Calculated properties

Formula & Theory & Remark & Hole barrier [eV] \\
\hline
a-Al$_2$Zn$_2$O$_5$–4H-SiC interface & r2SCAN with hybrid band edges & a learned potential made the glass & 2.688 \\
Re$_3$Ir/a-ZrO$_2$ gate stack & r2SCAN with HSE06 band edges & a learned potential made the glass; doubtful & 3.527 \\
W$_3$Nb/a-Al$_2$O$_3$ gate stack & r2SCAN with HSE06 band edges & a learned potential made the glass; doubtful & 4.281 \\
largely disordered Zr$_3$Zn/a-HfO$_2$ gate stack & r2SCAN with HSE06 band edges & a learned potential made the glass; doubtful & 4.314 \\